Calculated properties

A (112̄0)-oriented surface of ordered Cd₀.₄Zn₀.₆Se [R3m, no. 160] (slab thickness = 8.2 Å) was studied in SOGGA, where its conduction band minimum below the vacuum level equals 4.06 eV. Ga substituting for Pt (next to 3 Pt and 3 Te) in mitrofanovite Pt3Te4 [R-3m] (1 in 12) was studied in r²SCAN, where its substitutional energy equals 0.87 eV. Within GGA-PBEsol, a (110)-oriented surface of AlPd₂Y₃ [P4/mmm, no. 123] (slab thickness = 9.8 Å) is found to have an E_surf of 1.16 J m-2. A (110)-oriented surface of AlHfC₂ [P4/mmm, no. 123] (slab thickness = 6.8 Å) was studied in r²SCAN, where its nearest-neighbor distance averaged over all atoms equals 2.175 Å, its separation of the film's two opposite outermost atomic planes equals 4.554 Å and its shortest interatomic distance equals 2.034 Å. Within r²SCAN, a Ge-for-Ga substitution (Ge_{Ga}) (site 3 of 3) in Ga₄ZnCu₃Ca₂ [P4̄m2, no. 115] (1/16 substitution) is found to have a relative variation of the volume per atom of -0.166 %. Within r²SCAN, a (010)-oriented surface of AuPd₅ [C2/m, no. 12] (slab thickness = 16.6 Å) (remark: doubtful) is found to have a density of electronic states g(E) within roughly 0.2 eV on either side of the Fermi level of 1.859 states/eV per atom. Within GGA-PBEsol, a Ru-for-Ir substitution (Ru_{Ir}) in Ga₂Ir₂LaSr [P3̄m1, no. 164] (1/8 substitution) is found to have a substitutional energy of 0.99 eV. A (112̄0)-oriented surface of ordered ScSe₀.₅S₀.₅ [P6₃/mmc, no. 194] (slab thickness = 9.2 Å) was studied in DFT-LDA, where its density of electronic states g(E) within roughly 0.4 eV on either side of the Fermi level equals 0.651 states/eV per atom. Experiment gives InAgSe2 (I-42d) a bulk modulus of 42 GPa (chalcopyrite). chalcopyrite InAgSe₂ [I4̄2d, no. 122] was studied in r²SCAN, where its B_0 equals 51 GPa. A (110)-oriented surface of YCa₃ [P4/nmm, no. 129] (slab thickness = 8.0 Å) was studied in HSE, where its work function Φ equals 2.74 eV. Within GGA-PBEsol, a (101̄0)-oriented surface of Pd₆Ge₂S [P6̄2m, no. 189] (slab thickness = 17.9 Å) is found to have a work function Φ of 4.83 eV. NiBiTe [Pmn21] was studied in HSE12s, where its density of electronic states g(E) within roughly 0.4 eV on either side of the Fermi level equals 0.423 states/eV per atom. A (110)-oriented surface of Bi₄SnSc₅ [I4/m, no. 87] (slab thickness = 19.8 Å) was studied in HSE (remark: doubtful: it includes the strain energy of another functional's geometry), where its E_surf equals 0.81 J m-2. Within GGA-PBEsol, a Ge-for-Al substitution (Ge_{Al}) in Al₄CuTi [I4/mmm, no. 139] (Ge doping level: 25%) is found to have a density of electronic states g(E) within roughly 0.4 eV on either side of the Fermi level of 0.519 states/eV per atom. Within r²SCAN, the (010) surface of Ga2AlBAs4 [Cm] (3.8 Å film) is found to have an E_surf of 0.54 J m-2. Ti3MoSi4 [Cmc21] was studied in HSE, where its theoretical band gap equals 0.00 eV.